Computed values

BaCu₂O₃ (Cmmm, #65) / r2SCAN / longest distance from Ba to its first shell of neighbours: 2.802 Å
Ba₂HgSbBi (Cmc2₁, #36), biaxial ε∥ = -1.5%, (001) plane / r2SCAN / longest distance from Ba to its first shell of neighbours: 3.562 Å / strain normal to the (001) plane: 2.037 %
BaNiPb2 (Cmcm), -0.5% uniaxial strain along [100] / r2SCAN / longest distance from Ba to its first shell of neighbours: 3.882 Å / mean transverse strain: 0.126 %
Ba4NiAgO8 (Cmmm), -2% uniaxial strain along [100] / r2SCAN / longest distance from Ba to its first shell of neighbours: 2.906 Å / mean transverse strain: 0.598 %
BaGa₂Se₄ (Cccm, #66) / r2SCAN / longest distance from Ba to its first shell of neighbours: 3.412 Å
BaRu₂Ge₂ (Fddd, #70) / r2SCAN / longest distance from Ba to its first shell of neighbours: 3.738 Å
BaAu (Pnma), +1.5% uniaxial strain along [010] / r2SCAN / longest distance from Ba to its first shell of neighbours: 3.441 Å / mean transverse strain: -0.734 %
Ba₂ZnBi₂ (Ibam, #72), uniaxial strain ε = -1.2% along [010] / HSE06 / longest distance from Ba to its first shell of neighbours: 3.722 Å / mean transverse strain: 0.277 %
orthorhombic Ba₂In₂O₅, uniaxial strain ε = +2% along [010] / r2SCAN / longest distance from Ba to its first shell of neighbours: 2.874 Å / mean transverse strain: -0.637 %
Ba3Cu6SiGe2 (C2/m), +1.5% biaxial strain in the (001) plane / r2SCAN / longest distance from Ba to its first shell of neighbours: 3.744 Å / strain normal to the (001) plane: -0.558 %
BaCaPb (Pnma, #62), at 3 GPa / r2SCAN / longest distance from Ba to its first shell of neighbours: 4.510 Å / change in volume: -8.569 %
BaTl₂O₄ (Cmcm, #63), uniaxial strain ε = +0.5% along [001] / r2SCAN / longest distance from Ba to its first shell of neighbours: 3.006 Å / mean transverse strain: -0.198 %